First-principles data

r²SCAN predicts that the (110) surface of AgHg2PO4 in Pbam, #55 has an ionization potential of 6.40 eV. r²SCAN+rVV10 predicts that the (0001) surface of rucklidgeite (PbBi2Te4) in R-3m has an ionization potential of 5.66 eV.